DFT results

When the reaction Si-CH3 + H2S → Si-SH + CH4 of one molecule with one Si-CH3 bond in organosilicate glass (SiCOH) with two methyl groups to three Si (modelled as Si27C18O45H54) (at one 1.83 Å bond picked as typical, with the attacked Si bonded to 3 O and 1 C, and the leaving C to 3 H and 1 Si at angles of 109°, 110° and 113° to the bond) is calculated with rev-vdW-DF2 on r2SCAN+rVV10 geometries (remark: not checked against measurements; the glass is a bond-switching model), the reactant complex energy with respect to the isolated molecule and the empty glass is -0.35 eV.
We ran r2SCAN on r2SCAN+rVV10 geometries on the reaction Si-N + CH3OH → Si-OCH3 + H-N of one molecule with one Si-N bond in a-SiCN:H with 39 at.% H (modeled as Si<sub>36</sub>N<sub>22</sub>C<sub>28</sub>H<sub>54</sub>) (a single 1.72 Å bond taken as typical, Si under attack has 2 Si–N and 2 Si–C bonds, leaving N bridges 3 Si with angles of 113° and 121° to the attacked bond) (remark: not checked against measurements; the glass is a bond-switching model) and found that its reactant complex energy with respect to the isolated molecule and the empty glass is -0.28 eV.
When the reaction Si-N + NH3 → Si-NH2 + H-N of one molecule with one Si-N bond in a-SiBCN containing 8 at.% H (Si<sub>28</sub>B<sub>24</sub>N<sub>54</sub>C<sub>8</sub>H<sub>10</sub> cell) (attack at the Si of one SiN4 unit, 1.75 Å bond taken as typical, leaving N shared by 3 Si at 99° and 125° to this bond) is calculated with r2SCAN on r2SCAN+rVV10 geometries (remark: not checked against measurements; the glass is a bond-switching model; this glass's gap and easiest reactions may be those of defects), the reactant complex energy with respect to the isolated molecule and the empty glass is -0.39 eV.
When the reaction P=O + HF → P(F)-OH of one molecule with one P=O bond in borophosphosilicate glass with a 3:2:14 molar ratio of boron to phosphorus to silicon (model composition Si<sub>28</sub>B<sub>6</sub>P<sub>4</sub>O<sub>75</sub>) (representative site with d(P=O) = 1.45 Å, nearest-neighbour O at 1.45, 1.54, 1.57 and 1.60 Å from the attacked P, =O atom bound to 1 P) is calculated with r2SCAN on r2SCAN+rVV10 geometries (remark: not checked against measurements; the glass is a bond-switching model), the reactant complex energy with respect to the isolated molecule and the empty glass is -0.13 eV.
When the reaction Si-N + NH3 → Si-NH2 + H-N of one molecule with one Si-N bond in vitreous Si<sub>2</sub>N<sub>2</sub>O (for one 1.79 Å Si–N bond chosen for its low-energy transition state, attacked Si coordinated by 4 N, leaving N by 3 Si, Si–N–Si angles 93° and 156° to that bond) is calculated with r2SCAN+rVV10 (remark: not checked against measurements; a learned potential made the glass), the reactant complex energy with respect to the isolated molecule and the empty glass is -0.41 eV.
We ran r2SCAN on r2SCAN+rVV10 geometries on the reaction Si-Si + H2 → Si-H + H-Si of one molecule with one Si-Si bond in hydrogenated a-SiC containing 42 atom % H (Si<sub>40</sub>C<sub>44</sub>H<sub>60</sub> supercell) (for a typical Si–Si bond of 2.28 Å, with 2 C and 2 Si neighbors on the attacked atom and 3 C and 1 Si on the leaving atom, whose other bonds make angles of 103°, 112° and 117° with this bond) (remark: not checked against measurements; the glass is a bond-switching model) and found that its reactant complex energy with respect to the isolated molecule and the empty glass is 0.20 eV.
When the reaction Si-H + H2O → Si-OH + H2 of one molecule with one Si-H bond in amorphous SiN:H network in which H makes up 20% of the atoms (Si<sub>44</sub>N<sub>62</sub>H<sub>26</sub> cell) (one representative 1.47 Å bond, attacked Si coordinated by 1 H and 3 N, leaving H by 1 Si) is calculated with r2SCAN on r2SCAN+rVV10 geometries (remark: not checked against measurements; the glass is a bond-switching model), the reactant complex energy with respect to the isolated molecule and the empty glass is -0.58 eV.
We ran r2SCAN+rVV10 on the reaction Si-O + H2O → Si-OH + H-O of one molecule with one Si-O bond in fluorinated silicate glass (SiOF) containing 7 at.% F (Si<sub>36</sub>F<sub>8</sub>O<sub>68</sub> cell) (representative scissile bond of 1.62 Å, attacked Si center 4-fold coordinated by O, departing O 2-fold by Si with a bond angle of 135°) (remark: not checked against measurements; the glass is a bond-switching model) and found that its reactant complex energy with respect to the isolated molecule and the empty glass is -0.48 eV.
When the reaction Hf-O + H2O → Hf-OH + H-O of one molecule with one Hf-O bond in amorphous HfSiO4 (at one 2.01 Å bond picked for a low transition state, with the attacked Hf bonded to 6 O, and the leaving O to 1 Si and 1 Hf at an angle of 103° to the bond) is calculated with r2SCAN on r2SCAN+rVV10 geometries (remark: not checked against measurements; a learned potential made the glass; other bonds change too; the search is unsure in glasses with a metal), the reactant complex energy with respect to the isolated molecule and the empty glass is -0.59 eV.
We ran PBE0-D3(BJ) on r2SCAN+rVV10 geometries on the reaction Si-O + CH3OH → Si-OCH3 + H-O of one molecule with one Si-O bond in vitreous SiO<sub>2</sub> (representative scissile bond of 1.63 Å, attacked Si center 4-fold coordinated by O, departing O 2-fold by Si with a bond angle of 126°) (remark: not checked against measurements; a learned potential made the glass) and found that its reactant complex energy with respect to the isolated molecule and the empty glass is 0.21 eV.